transition-state theory on rev-vdW-DF2//r2SCAN+rVV10 (no better than guessing on published processes) run on clean molybdenum (110) versus OH-terminated amorphous SiO₂ (4.1 OH/nm²), initial uptake of bis(cyclopentadienyl)dihydridomolybdenum after the inhibitor aniline (100 Pa; a layer with a one-molecule gap in each cell wherever it stays), precursor supplied at 10 Pa (remark: this method missed its lab check on sticking probabilities; first steps on ideal surfaces, not a film's selectivity; one patch of a glass that a learned potential made; the limits are for a further step that takes 1 s or no time; the slab has a lower form; this approach missed its lab check on selectivity; uptake on Mo(110) may be too high; uptake on SiO2 may be too high) finished: lower bound on log10(r_uptake on Mo(110) / r_uptake on SiO₂) at 150 °C = 4.5, lower bound on log10(r_uptake on Mo(110) / r_uptake on SiO₂) at 250 °C = 4.5, upper bound for the uptake rate on Mo(110) relative to that on SiO₂, as log10, at 150 °C = 7.5, upper bound for the uptake rate on Mo(110) relative to that on SiO₂, as log10, at 250 °C = 6.9